We ran rev-vdW-DF2 on Ni_2/CH$_{3}$–Si(111) (one CH$_{3}$ on each top-layer Si atom) (lowest form found, unreacted with the surface) (remark: the same calculation in r2SCAN+rVV10 missed its lab check; may include a change of the surface itself; an atom lies within the surface; the program warned about an electronic state) and found that its binding energy per atom against free atoms (positive if bound) is 3.37 eV.
When Sn_4/MgO(100) (clean surface) (lowest form found, unreacted with the surface) is calculated with HSE06+D3(BJ)//r²SCAN+rVV10 (remark: the same calculation in r2SCAN+rVV10 missed its lab check; the flat form isn't level), the binding energy per atom against free atoms (positive if bound) is 2.87 eV and the energy to split into adsorbed clusters of 2 and 2 atoms is 1.72 eV.
When a 4-atom Ni cluster on α-cristobalite SiO2(101) with 4.9 single silanols per nm² (lowest form found, unreacted with the surface) is calculated with rev-vdW-DF2 (remark: the same calculation in r2SCAN+rVV10 missed its lab check; may include a change of the surface itself; rests on an intact structure that is metastable against reacting with the surface; the program warned about an electronic state; a cluster changed between flat and heaped in this method; the flat form isn't level), the binding energy per atom against free atoms (positive if bound) is 2.58 eV.
When Fe_4 cluster on the clean m-HfO$_{2}$($\bar{1}$11) surface (lowest form found, unreacted with the surface) is calculated with HSE06+D3(BJ)//r²SCAN+rVV10 (remark: the same calculation in r2SCAN+rVV10 missed its lab check; the program warned about an electronic state), the binding energy per atom against free atoms (positive if bound) is 2.22 eV and the energy to split into adsorbed clusters of 2 and 2 atoms is 1.36 eV.
We ran PBEsol on Pt_5 supported on the 0.25 ML (2×2) phase of hcp-bound O on Ru(0001) (lowest form found, unreacted with the surface) (remark: the same calculation in r2SCAN+rVV10 missed its lab check; a larger cell may hold a lower, longer shape; rests on an intact structure that is metastable against reacting with the surface; the program warned about an electronic state) and found that its binding energy per atom against free atoms (positive if bound) is 5.59 eV.
We ran HSE06+D3(BJ)//r²SCAN+rVV10 on a 6-atom Ta cluster on a free monolayer of MoS2, with one top S in 16 missing (lowest form found, unreacted with the surface) (remark: the same calculation in r2SCAN+rVV10 missed its lab check; rests on an intact structure that is metastable against reacting with the surface) and found that its binding energy per atom against free atoms (positive if bound) is 6.18 eV.
When a 5-atom Ni cluster on monolayer h-BN (lowest form found, unreacted with the surface) is calculated with rev-vdW-DF2 (remark: the same calculation in r2SCAN+rVV10 missed its lab check; the program warned about an electronic state), the binding energy per atom against free atoms (positive if bound) is 2.72 eV.